Calculated properties

AlTaO<sub>4</sub> (aluminium tantalate) (P-6m2, No. 187)
functional: PBEsol
remark: doubtful
average DOS within approximately ±0.4 eV of the Fermi level: 0.674 states/eV per atom

α-niobium subcarbide (Pnma, No. 62), +0.8% uniaxial strain parallel to [010]
functional: PBE
average DOS within approximately ±0.4 eV of the Fermi level: 0.459 states/eV per atom

Ga5BN4P2 (P3m1), on the lattice of Ga5BN4As2
functional: optB88-vdW
average DOS within approximately ±0.4 eV of the Fermi level: 0.054 states/eV per atom

HfZr5N6 (C2/m), +2% biaxial strain in the (100) plane
functional: AM05
average DOS within approximately ±0.4 eV of the Fermi level: 0.313 states/eV per atom

RhCo (Fd-3m)
functional: r²SCAN
average DOS within approximately ±0.4 eV of the Fermi level: 1.043 states/eV per atom
spin polarisation near the Fermi level: -54.17 %
largest local spin magnetic moment μ<sub>spin</sub>: 2.060 Bohr magnetons

ZrGe<sub>2</sub>SiS<sub>8</sub> (C2/m, No. 12)
functional: LDA
average DOS within approximately ±0.4 eV of the Fermi level: 0.187 states/eV per atom

V<sub>4</sub>Co<sub>7</sub>Ge<sub>6</sub> (Im-3m, No. 229)
functional: LDA
average DOS within approximately ±0.4 eV of the Fermi level: 1.074 states/eV per atom
spin polarisation near the Fermi level: 34.45 %
largest local spin magnetic moment μ<sub>spin</sub>: 0.732 Bohr magnetons

Ta<sub>2</sub>NbCo<sub>9</sub> (P-3m1, No. 164), -1.5% uniaxial strain parallel to [11-20]
functional: PBEsol
average DOS within approximately ±0.4 eV of the Fermi level: 1.073 states/eV per atom
ΔE vs. the undeformed cell: 3.416 meV per atom
uniaxial stress (tension positive): -6.315 GPa

Pd5Si6 (C2/c), at 6 GPa
functional: RPBE
average DOS within approximately ±0.4 eV of the Fermi level: 0.299 states/eV per atom

CrMoN<sub>2</sub> (P-3m1, No. 164), P-3m1 site ordering, fraction of unlike pairs = 25%
functional: PBE
remark: doubtful: the cells may differ in a second way, such as a distortion that only some of them made, so their differences needn't come from the stated change
average DOS within approximately ±0.4 eV of the Fermi level: 0.639 states/eV per atom

KLuAg8Sb4 (C2/m), at 6 GPa
functional: PBE
average DOS within approximately ±0.4 eV of the Fermi level: 0.196 states/eV per atom

RuCo<sub>2</sub>PtSi<sub>8</sub> (P4/mmm, No. 123)
functional: RPBE
average DOS within approximately ±0.4 eV of the Fermi level: 0.350 states/eV per atom

mu-Ta<sub>7</sub>Fe<sub>6</sub>, biaxially strained by -0.8% in the (0001) plane
functional: PBEsol
average DOS within approximately ±0.4 eV of the Fermi level: 1.047 states/eV per atom
spin polarisation near the Fermi level: -10.69 %
largest local spin magnetic moment μ<sub>spin</sub>: 1.224 Bohr magnetons
ΔE vs. the undeformed cell: 2.366 meV per atom
mean in-plane stress (negative in compression): -3.497 GPa

In2TaNb3Ge4Sb2 (I4mm)
functional: PBEsol
average DOS within approximately ±0.4 eV of the Fermi level: 0.532 states/eV per atom

Ti<sub>2</sub>NbVO<sub>8</sub> (Pmmm, No. 47), +2% (100) biaxial strain, out-of-plane dimension fixed
functional: PBE
average DOS within approximately ±0.4 eV of the Fermi level: 0.404 states/eV per atom
spin polarisation near the Fermi level: 63.00 %
largest local spin magnetic moment μ<sub>spin</sub>: 1.301 Bohr magnetons

TaNb<sub>5</sub>N<sub>6</sub> (C2/m, No. 12)
functional: LDA
average DOS within approximately ±0.4 eV of the Fermi level: 0.295 states/eV per atom

SbNb<sub>2</sub>BiO<sub>10</sub> (Pm, No. 6)
functional: r²SCAN
remark: doubtful
average DOS within approximately ±0.4 eV of the Fermi level: 0.153 states/eV per atom

Ti<sub>6</sub>AlSiC<sub>4</sub> (P-6m2, No. 187), biaxially strained by -2.25% in the (0001) plane
functional: PBE
average DOS within approximately ±0.4 eV of the Fermi level: 0.323 states/eV per atom

ordered W<sub>0.125</sub>Mo<sub>0.875</sub>N (Cm, No. 8), at 3 GPa
functional: r²SCAN
average DOS within approximately ±0.4 eV of the Fermi level: 0.376 states/eV per atom

HfVN<sub>2</sub> (P4/mmm, No. 123), spin polarisation off
functional: PBE
average DOS within approximately ±0.4 eV of the Fermi level: 0.727 states/eV per atom

W3MoSe2Te6 (Pm)
functional: r2SCAN+D3(BJ)
average DOS within approximately ±0.4 eV of the Fermi level: 0.230 states/eV per atom

ordered W<sub>0.5</sub>Mo<sub>0.5</sub>Te<sub>2</sub> (Pm, No. 6), shear strain of +3% between the [010] and [001] directions
functional: rVV10
average DOS within approximately ±0.4 eV of the Fermi level: 0.331 states/eV per atom
ΔE vs. the undeformed cell: 1.535 meV per atom
tangential stress: 0.598 GPa

HfW2TiSi8 (Amm2), on the lattice of HfZr2TiSi8
functional: PBEsol
average DOS within approximately ±0.4 eV of the Fermi level: 0.514 states/eV per atom

NbWMo<sub>2</sub>S<sub>8</sub> (Pmm2, No. 25), -2% uniaxial strain parallel to [010]
functional: vdW-DF-C09
average DOS within approximately ±0.4 eV of the Fermi level: 0.240 states/eV per atom